{"formula": "a shorted capacitor of polar (Pca21) Hf0.5Zr0.5O2 (001) between Mo(110) electrodes", "case": "8 cation planes thick, ordered alloy, bcc Mo strained to fit the film, abrupt single-domain model, polarization counted from cubic fluorite, with Mo in place of all the outermost cations and 1 O added for each outermost cation at its top interface, polarized away from the top interface, at the interface that the polarization points away from", "xc": "r2SCAN+rVV10", "remark": "not checked against measurements; the film became distorted at an interface; the film reconstructed here", "number of contacts per unit area between film O and electrode Mo atoms [per nm²]": 32.8, "smallest interatomic separation between film-side O and electrode-side Mo [angstrom]": 2.03, "average length of interfacial contacts between O atoms of the film and Mo atoms of the electrode [angstrom]": 2.15, "areal number density of molybdenum–molybdenum contacts between film and electrode [per nm²]": 24.0, "shortest Mo(film)–Mo(electrode) distance [angstrom]": 2.69, "average Mo(film)–Mo(electrode) contact distance [angstrom]": 3.25}